With HSE06 hybrid DFT, we obtain for a CaSr3O4(201) slab (Cmmm, No. 65) (outermost layer CaSr3O4, subsurface CaSr3O4, from the bulk band edges) a conduction band minimum below the vacuum level of -0.18 eV.
Calculations on a triclinic bismuth tantalate(001) slab (outermost layer O, subsurface Bi, O, O, Ta and O, from the bulk band edges) with r2SCAN meta-GGA yield a conduction band minimum below the vacuum level of 2.92 eV.
With r2SCAN meta-GGA, we obtain for the (31-1) surface of CaN (C2/m) (ending in Ca over CaN2, from the bulk band edges) a conduction band minimum below the vacuum level of 2.03 eV.
With r2SCAN+U, we obtain for a VNbO4(001) slab (C2/m, No. 12) (outermost layer 2 O, subsurface V, from the bulk band edges) a conduction band minimum below the vacuum level of 3.75 eV.
With r2SCAN meta-GGA, we obtain for a ZrCuSiAs-type ZnLaAsO(100) slab (outermost layer ZnLaAsO, subsurface ZnLaAsO, from the bulk band edges) a conduction band minimum below the vacuum level of 2.89 eV.
With r2SCAN meta-GGA, we obtain for the (10-14) surface of sodium lutetium sulfide (NaLuS2) (R-3m, No. 166) (outermost layer S, subsurface NaLu, from the bulk band edges) a conduction band minimum below the vacuum level of 2.75 eV.
With HSE06 hybrid DFT, we obtain for a C10H8O6Zn(11-1) slab (C2/c, No. 15) (outermost layer O (out of CO), subsurface a half layer of H, a half layer of H, H, H, C (out of CO) and C, from the bulk band edges) a conduction band minimum below the vacuum level of 3.52 eV.
With HSE06 hybrid DFT, we obtain for a SbO5P(110) slab (C2/c, No. 15) (outermost layer O, subsurface P, from the bulk band edges) a conduction band minimum below the vacuum level of 7.37 eV.
Calculations on a Cd4Te3Se(100) slab (P-43m, No. 215) (outermost layer a half layer of Cd, subsurface TeSe, from the bulk band edges) with r2SCAN+rVV10 yield a conduction band minimum below the vacuum level of 4.38 eV.
With HSE06 hybrid DFT, we obtain for a double perovskite WNiCa2O6(010) slab (outermost layer O, subsurface O, from the bulk band edges) a conduction band minimum below the vacuum level of 3.20 eV.
With HSE06 hybrid DFT, we obtain for a huntite-type lanthanum scandium borate(01-12) slab (outermost layer a half layer of O, subsurface ScB, a half layer of O and O, from the bulk band edges) a conduction band minimum below the vacuum level of 0.82 eV.
Calculations on a Ni3Zn2O8(10-10) slab (P6_3mc, No. 186) (outermost layer a half layer of O, subsurface O, from the bulk band edges) with HSE06 hybrid DFT yield a conduction band minimum below the vacuum level of 6.09 eV.
Calculations on a TiGeO4(101) slab (I-4m2, No. 119) (outermost layer O, subsurface Ge, from the bulk band edges) with HSE06 hybrid DFT yield a conduction band minimum below the vacuum level of 4.51 eV.
Calculations on a V3AsTe3(11-20) slab (P6_3/m, No. 176) (outermost layer Te, subsurface Te, VTe and V, from the bulk band edges) with r2SCAN meta-GGA yield a conduction band minimum below the vacuum level of 5.09 eV.
Calculations on a TmRbS2(0001) slab (R-3m, No. 166) (outermost layer a half layer of Rb, subsurface S, from the bulk band edges) with HSE06 hybrid DFT (remark: The ionisation energy lies outside the usual range, so it may be wrong; 4f levels left out) yield a conduction band minimum below the vacuum level of -1.22 eV.
Calculations on a C12H10MgO5S(010) slab (C2/c, No. 15) (outermost layer S, subsurface 2 O, from the bulk band edges) with HSE06 hybrid DFT yield a conduction band minimum below the vacuum level of 2.02 eV.
In the lab, V2O5 (Pmmn) shows an electron affinity of 6.46 eV. With r2SCAN+rVV10, we obtain for the (100) surface of V2O5 (Pnma) (ending in O over VO2, from the bulk band edges) a conduction band minimum below the vacuum level of 5.97 eV.
Calculations on an orthorhombic lead(II) oxide(100) slab (outermost layer Pb, subsurface O, from the bulk band edges) with HSE06 hybrid DFT yield a conduction band minimum below the vacuum level of 2.31 eV.
Calculations on a Ba2GeAs2(001) slab (P2_1/c, No. 14) (outermost layer Ge, subsurface Ba, from the bulk band edges) with HSE06 hybrid DFT yield a conduction band minimum below the vacuum level of 2.40 eV.
With r2SCAN+rVV10, we obtain for the (100) surface of Ba2GaSbS5 (Pnma) (ending in S over Sb, from the bulk band edges) a conduction band minimum below the vacuum level of 3.68 eV.
With r2SCAN meta-GGA, we obtain for an AlGaCu2Se2S2(110) slab (C2, No. 5) (outermost layer Cu, subsurface S, Cu, Se and Al, from the bulk band edges) a conduction band minimum below the vacuum level of 3.87 eV.
Calculations on a MgSrBaAsP(100) slab (Cmc2_1, No. 36) (outermost layer MgSrBaAsP, subsurface MgSrBaAsP, from the bulk band edges) with HSE06 hybrid DFT yield a conduction band minimum below the vacuum level of 2.29 eV.
With HSE06 hybrid DFT, we obtain for an Al3InP4(210) slab (P-43m, No. 215) (outermost layer a half layer of Al, subsurface P, Al (out of InAl) and P, from the bulk band edges) a conduction band minimum below the vacuum level of 3.99 eV.
Calculations on a PdSrF4(101) slab (I4/mcm, No. 140) (outermost layer F, subsurface Sr, from the bulk band edges) with HSE06 hybrid DFT yield a conduction band minimum below the vacuum level of 2.53 eV.